Calculated properties

Within DFT (r2SCAN), a neutral Ir vacancy in SrMgIrGe2 (I-4m2) (25-atom cell, from the pure elements) is found to have an E_f of 0.9 eV.
Within r²SCAN+rVV10, the orthorhombic NiPt2Ta (1 0 0) surface (Pmmn) (11.0 Å thick) is found to have a near-Fermi-level density of states (DOS, window half-width ≈ 0.2 eV) of 0.477 states/eV per atom.
Within PET-OMat-S (machine-learned potential), the cubic HgYb (1 1 0) surface (Pm-3m) (15.6 Å thick) is found to have an E_surf of 0.8 J m⁻².
Within r²SCAN+rVV10, the (0001) surface of FeCuO3 (R-3) (18.2 Å film) (remark: not the ground state; doubtful: it includes the strain energy of another functional's geometry) is found to have an E_surf of 0.8 J m⁻².
Within DFT (r2SCAN), the orthorhombic Ga2Ag3Sc2 (1 0 0) surface (Cmmm) (10.3 Å thick) is found to have an E_surf of 1.2 J m⁻².
Within r²SCAN-L, TaWGe (P-62m) is found to have a near-Fermi-level density of states (DOS, window half-width ≈ 0.4 eV) of 0.403 states/eV per atom.
Within DFT (r2SCAN), the monoclinic ZnCdS2 (0 1 0) surface (Cm) (5.9 Å thick) is found to have an electron affinity of 3.7 eV.
Within DFT (LDA), orthorhombic AlCrSe3 (Cmc2_1) is found to have a maximum local spin moment of 2.774 μ_B.
A (0001)-oriented film of Zn3Au3Ca (roughly 10 angstroms thick, using the ordered phase's crystallographic axes) was studied in HSE03, where its calculated energy band gap equals 0.0 eV.
Within hybrid DFT (HSE06), tetragonal Sr2OTe (P4/nmm) is found to have a calculated width of the largest electronic gap close to E_F of 2.830 eV and a calculated E_gap (HOMO-LUMO) of 2.830 eV.
A (0001)-oriented film of La (roughly 15 Å in thickness, outermost La sites occupied by Ce) was studied in DFT (LDA), where its net magnetization equals 0.3 μB/atom.
the cubic GaCuAuSc (1 1 0) surface (F-43m) (4.5 Å thick) was studied in DFT (r2SCAN), where its near-Fermi-level density of states (DOS, window half-width ≈ 0.2 eV) equals 0.454 states/eV per atom.
A neutral La vacancy (site 2 of 5) in La14AlSn (P4/mmm) (32-atom cell, from the pure elements) was studied in r²SCAN+SOC (remark: doubtful: it includes the strain energy of another functional's geometry), where its E_f equals 1.3 eV.
Within DFT (PBEsol), orthorhombic FeCu2SiSe4 (Fmm2) is found to have a cell parameter a of 7.743 Å, a b of 7.747 Å and a cell parameter along the c axis of 10.86 Å.
monoclinic Ga8SeS7 (Cm) was studied in rev-vdW-DF2, where its calculated density equals 4.022 g/cm³, its mean nearest-neighbour (NN) spacing equals 2.358 Å, its cell parameter a equals 31.87 Å, its b equals 3.626 Å, its cell parameter along the c axis equals 6.276 Å and its ∠(a, c) of the conventional cell equals 101.4 deg.
A neutral Te-on-Se antisite (TeSe) (site 6 of 7) in trigonal ZrPt3TeSe7 (P3m1) (36 atoms per supercell, pure elements as reference) was studied in HSE06+D3(BJ) (remark: doubtful: it includes the strain energy of another functional's geometry), where its E_f equals 0.7 eV.
Substitutional Mo on the Si site (MoSi) in orthorhombic HgCu2SiS4 (Pmn2_1) (1-in-4 replacement) was studied in DFT (r2SCAN), where its total magnetic moment per cell equals 2 μ_B.
Within DFT (r2SCAN), the tetragonal Pb2SeTe (1 0 0) surface (I4_1/amd) (15.7 Å thick) is found to have an electron affinity of 3.7 eV.
Substitutional Nb on the In site (NbIn) in delafossite InCuO2 (R-3m) (25% Nb-doped) was studied in PBEsol+SOC (remark: doubtful: the moment doesn't fit the electron count, so bands are partly filled on this k-mesh), where its total magnetic moment per cell equals 1.347 μ_B, its maximum local spin moment equals 0.936 μ_B and its maximum on-site orbital magnetic moment (absolute value) equals 0.070 μ_B.
A neutral Ga vacancy (next to 2 As and 2 Sb) in Ga6PAs2Sb3 (Cm) (36-atom cell) was studied in DFT (r2SCAN), where its average outward breathing displacement of the defect's nearest neighbours equals -0.227 Å and its largest displacement of a host atom equals 0.352 Å.
Mg4La2PtAg (Amm2) was studied in PET-OMat-S (machine-learned potential), where its bulk modulus K equals 52 GPa.
Within DFT (r2SCAN), a neutral Sn-on-Te antisite (SnTe) (next to 2 Ca, 3 Sn and 1 Sr) in monoclinic Sn2CaSrTe4 (P2/m) (32-site supercell) is found to have an average outward breathing displacement of the defect's nearest neighbours of -0.049 Å and a largest displacement of a host atom of 0.266 Å.
Within DFT (r2SCAN), the (010) surface of InBiS2 (C2/m) (5.6 Å film) is found to have an E_surf of 0.4 J m⁻².
the rhombohedral CrRbF6 (11-20) surface (R-3) (11.3 Å thick) was studied in rMS-RPBEl, where its ionization potential equals 7.7 eV.
Within DFT (r2SCAN), substitutional Br on the Se site (BrSe) in hexagonal CuKSe (P6_3/mmc) (1-in-8 replacement) is found to have a cell parameter a of 4.226 Å, a cell parameter along the c axis of 9.726 Å, an average bond length at the dopant site (3 nearest neighbors) of 2.745 Å and a change in average atomic volume of 4.154 %.
Within r²SCAN50, triclinic Ag4Rb8As4SeS15 (P1) is found to have a calculated width of the largest electronic gap close to E_F of 5.254 eV and a calculated E_gap (HOMO-LUMO) of 5.254 eV.
Within MACE-MPA-0 (machine-learned potential), tetragonal Bi4CuAu5 (I4) (remark: without LO-TO splitting) is found to have a highest optical phonon frequency at Γ of 147 cm⁻¹.
orthorhombic NbScP (Pnma) was studied in PET-OMat-S (machine-learned potential), where its heat of formation equals -1.0 eV per atom.
Within DFT (PBEsol), Sr5Ga2Bi (I4/mcm) is found to have a bulk modulus K of 27 GPa.
The (010) surface of CrAl (Pnma) (4.1 Å film) was studied in DFT (LDA) (remark: doubtful: it includes the strain energy of another functional's geometry), where its E_surf equals 2.1 J m⁻².
Substitutional W on the Cu site (WCu) in cubic CuBC4N4 (P-43m) (1-in-4 replacement) was studied in DFT (PBEsol), where its substitution energy equals 3.2 eV.
Within OFR2, orthorhombic Al2Ti (Pmmn) is found to have a near-Fermi-level density of states (DOS, window half-width ≈ 0.2 eV) of 0.673 states/eV per atom.